| compound | space group | theory | remark | magnetic moment [μB/atom] |
|---|---|---|---|---|
| trigonal Zr7C6Bi2 | P-3m1, No. 164 | r2SCAN | - | 0.0 |
| monoclinic Ba3BeO3(O2) | P2_1/m, No. 11 | r2SCAN | - | 0.0 |
| LiNb2O3(OH) | P21/m | r2SCAN | - | 0.0 |
| orthorhombic Hf15Ti7WMoO48 | Cmm2, No. 35 | r²SCANh | the magnetic order is undecided | 0.0 |
| orthorhombic Ca2Ga2O5 | Ima2, No. 46 | r2SCAN | - | 0.0 |
| orthorhombic NiCu2 | Immm, No. 71 | r2SCAN | - | 0.0 |
| orthorhombic NaInTe | Cmcm, No. 63 | r2SCAN | - | 0.0 |
| orthorhombic Ce2TaC2 | Immm, No. 71 | r2SCAN | the magnetic order is undecided | 0.2 |
| Sr16Ca8Ti23TeO72 | P1 | r2SCAN | - | 0.0 |
| double perovskite Ba2MgWO6 | - | r2SCAN | - | 0.0 |
| cubic MgMo2O4 | Fd-3m, No. 227 | r²SCAN+U | - | 0.0 |
| tetragonal LiPt2Al | P4/mmm, No. 123 | r2SCAN | - | 0.0 |
| trigonal Mg20Sb13 | P-3, No. 147 | r²SCAN+rVV10 | - | 0.0 |
| monoclinic SrV2F12 | P2_1, No. 4 | r²SCAN+U+rVV10 | - | 0.0 |
| hexagonal HfBr3 | P6_3/mcm, No. 193 | r²SCAN+rVV10 | - | 0.0 |
| rhombohedral Mg15Zn4O19 | R-3, No. 148 | HSE06 | - | 0.0 |